PBEsol predicts that MgPdTe4 [P21/c] (on the lattice of MgNiTe4) has an average nearest-neighbor distance of 2.697 angstrom and a Pd-site bond length averaged over the 6 nearest neighbours of 2.692 angstrom.
r2SCAN gives Cr₃LiO₈ [Pnnm, no. 58] (+2% [001] uniaxial strain, lateral dimensions fixed) (remark: not the ground state) an average nearest-neighbor distance of 1.692 angstrom, a shortest bond length from Cr to its first coordination sphere of 1.572 angstrom and a d_max from Cr to its first coordination shell of 1.982 angstrom.
PBEsol gives rock-salt indium phosphide (with the lattice vectors of InAs) an average nearest-neighbor distance of 2.827 angstrom and a P-site bond length averaged over the 6 nearest neighbours of 2.827 angstrom.
PBEsol predicts that BaO₆SrZr₂ [Amm2, no. 38] (strained +1.12% in shear between [100] and [010]) has an average nearest-neighbor distance of 2.212 angstrom, a shortest bond length from Ba to its first coordination sphere of 2.900 angstrom and a d_max from Ba to its first coordination shell of 3.026 angstrom.
PBE predicts that AgLiNd₂P₄ [P4̄m2, no. 115] (with the lattice vectors of LiNd₂AgAs₄) has an average nearest-neighbor distance of 2.803 angstrom and a P-site bond length averaged over the 8 nearest neighbours of 2.915 angstrom.
PBEsol predicts that Mg4SnGeSi2N8 [P1] (+2% uniaxial strain along [001], other dimensions held) has an average nearest-neighbor distance of 1.879 angstrom, a shortest bond length from N to its first coordination sphere of 1.744 angstrom and a d_max from N to its first coordination shell of 2.132 angstrom.
PBE gives Mg5In [P-62m] (+2.4% biaxial strain in the (0001) plane, other dimensions held) an average nearest-neighbor distance of 3.199 angstrom, a shortest bond length from In to its first coordination sphere of 3.199 angstrom and a d_max from In to its first coordination shell of 3.285 angstrom.
PBEsol predicts that GaInO₃ [R3̄, no. 148] (+1% [11̄00] uniaxial strain, lateral dimensions fixed) has an average nearest-neighbor distance of 1.994 angstrom, a shortest bond length from In to its first coordination sphere of 2.113 angstrom and a d_max from In to its first coordination shell of 2.290 angstrom.
PBE gives RbMoRuAs2 [I-4m2] (+2.4% uniaxial strain along [110], other dimensions held) an average nearest-neighbor distance of 2.748 angstrom, a shortest bond length from Rb to its first coordination sphere of 3.564 angstrom and a d_max from Rb to its first coordination shell of 4.347 angstrom.
PBE gives EuGe2-type barium disilicide (strained +1.5% in shear between [112̄0] and [0001]) an average nearest-neighbor distance of 2.724 angstrom, a shortest bond length from Ba to its first coordination sphere of 3.286 angstrom and a d_max from Ba to its first coordination shell of 3.332 angstrom.
r2SCAN predicts that Ru₃Ta [Pm3̄m, no. 221] (uniaxially strained by +0.5% along [110]) (remark: doubtful: the k-mesh, or the interpolation on it, may be too coarse) has an average nearest-neighbor distance of 2.741 angstrom, a shortest bond length from Ru to its first coordination sphere of 2.741 angstrom and a strain averaged over the two transverse directions of -0.149 %.
r2SCAN gives Ta3Nb3C2P4 [P-3m1] (on the lattice of Ta3Nb3C2As4) an average nearest-neighbor distance of 2.432 angstrom and a P-site bond length averaged over the 6 nearest neighbours of 2.665 angstrom.
PBE gives Co₃Ni₂Si₁₀ [Immm, no. 71] ((100)-plane biaxial strain: -3%, cell clamped out of plane) an average nearest-neighbor distance of 2.251 angstrom, a shortest bond length from Si to its first coordination sphere of 2.232 angstrom and a d_max from Si to its first coordination shell of 2.660 angstrom.
PBEsol predicts that CrO₄Ti [Pmn2₁, no. 31] (strained +1.5% in shear between [010] and [001]) has an average nearest-neighbor distance of 1.880 angstrom, a shortest bond length from O to its first coordination sphere of 1.829 angstrom and a d_max from O to its first coordination shell of 2.019 angstrom.
PBE+D3(BJ) predicts that BiSbTe3 [R3m] (+4.5% shear strain between [11-20] and [1-100]) has an average nearest-neighbor distance of 3.040 angstrom, a shortest bond length from Bi to its first coordination sphere of 3.044 angstrom and a d_max from Bi to its first coordination shell of 3.256 angstrom.
PBE gives a two-dimensional crystal of GeS₆Sn₂ (with the lattice vectors of Sn₂GeSe₆) an average nearest-neighbor distance of 2.535 angstrom, a distance between the outermost atomic planes of 2.788 angstrom and a S-site bond length averaged over the 3 nearest neighbours of 2.595 angstrom.
LDA predicts that AgO₃Ta [Fd3̄m, no. 227] (with the lattice vectors of RuAgO₃) has an average nearest-neighbor distance of 2.019 angstrom and a Ta-site bond length averaged over the 6 nearest neighbours of 1.916 angstrom.
PBE predicts that HfWMo2N4 [P2/m] (+1.5% biaxial strain in the (100) plane, other dimensions held) has an average nearest-neighbor distance of 2.215 angstrom, a shortest bond length from N to its first coordination sphere of 2.190 angstrom and a d_max from N to its first coordination shell of 2.279 angstrom.
PBEsol gives a two-dimensional crystal of germanium carbide (GeC) (uniaxial strain ε_xx = +0.8%, x ∥ shortest lattice vector) an average nearest-neighbor distance of 1.869 angstrom, a distance between the outermost atomic planes of 0.000 angstrom, a shortest bond length from Ge to its first coordination sphere of 1.869 angstrom, a d_max from Ge to its first coordination shell of 1.874 angstrom and an in-plane transverse strain of -0.273 %.
PBE gives Co2FeCd [Fm-3m] (on the lattice of Co2FeAl) an average nearest-neighbor distance of 2.467 angstrom and a Cd-site bond length averaged over the 8 nearest neighbours of 2.467 angstrom.
PBE+D3(BJ) predicts that ReSTe [R3m] (on the lattice of WSTe) has an average nearest-neighbor distance of 2.511 angstrom and a Re-site bond length averaged over the 3 nearest neighbours of 2.359 angstrom.
PBE predicts that C₅Ti₃VW [R3m, no. 160] (strained +4.5% in shear between [0001] and [11̄00]) has an average nearest-neighbor distance of 2.095 angstrom, a shortest bond length from C to its first coordination sphere of 2.050 angstrom and a d_max from C to its first coordination shell of 2.203 angstrom.
PBE gives sodium nitrate (NaNO₃) [R32, no. 155] (strained +4.5% in shear between [11̄00] and [0001]) an average nearest-neighbor distance of 1.500 angstrom, a shortest bond length from O to its first coordination sphere of 1.268 angstrom and a d_max from O to its first coordination shell of 1.268 angstrom.
PBE gives GeO₈Ti₃ [Pmmm, no. 47] (with the lattice vectors of GeSn₃O₈) an average nearest-neighbor distance of 2.031 angstrom and a Ti-site bond length averaged over the 6 nearest neighbours of 2.050 angstrom.
PBE gives zinc-blende indium arsenide ((110)-plane biaxial strain: +3%, cell clamped out of plane) an average nearest-neighbor distance of 2.715 angstrom, a shortest bond length from In to its first coordination sphere of 2.715 angstrom and a d_max from In to its first coordination shell of 2.739 angstrom.
PBE predicts that a sheet of Hg2WO4 has an average nearest-neighbor distance of 1.929 angstrom, a distance between the outermost atomic planes of 4.458 angstrom, a cell length a of 4.943 angstrom, a length of lattice vector b of 7.614 angstrom and a W-site bond length averaged over the 4 nearest neighbours of 1.857 angstrom.
PBE predicts that CsLaO₆Zr₂ [Amm2, no. 38] (-3% [010] uniaxial strain, lateral dimensions fixed) has an average nearest-neighbor distance of 2.201 angstrom, a shortest bond length from Cs to its first coordination sphere of 2.881 angstrom and a d_max from Cs to its first coordination shell of 3.689 angstrom.
PBEsol predicts that SbW [P6₃/mmc, no. 194] (remark: doubtful) has an average nearest-neighbor distance of 2.699 angstrom and a W-site bond length averaged over the 8 nearest neighbours of 2.762 angstrom.
PBE predicts that CdMgO₈W₂ [P2, no. 3] (with the lattice vectors of MgZnW₂O₈) has an average nearest-neighbor distance of 1.889 angstrom and a Cd-site bond length averaged over the 6 nearest neighbours of 2.221 angstrom.
PBE predicts that HfIrO₈Ru₂ [Pmmm, no. 47] ((100)-plane biaxial strain: +4.5%, cell clamped out of plane) has an average nearest-neighbor distance of 2.051 angstrom, a shortest bond length from Ir to its first coordination sphere of 2.058 angstrom and a d_max from Ir to its first coordination shell of 2.064 angstrom.
PBEsol predicts that gallium (Ga) [Cmce, no. 64] (-2.4% [010] uniaxial strain, lateral dimensions fixed) has an average nearest-neighbor distance of 2.466 angstrom, a shortest bond length from Ga to its first coordination sphere of 2.466 angstrom and a d_max from Ga to its first coordination shell of 2.759 angstrom.
PBE gives NbMoCu3Al3 [Pm] (+4.5% shear strain between [100] and [010]) an average nearest-neighbor distance of 2.624 angstrom, a shortest bond length from Cu to its first coordination sphere of 2.572 angstrom and a d_max from Cu to its first coordination shell of 2.941 angstrom.